Calculated properties

NH₃* + F* -> NH₂* + HF* on Ru (0001) was studied in RPBE//rev-vdW-DF2 (remark: a lower minimum lies just before the saddle), where its activation energy E_a (reference: reactants adsorbed separately) equals 0.83 eV.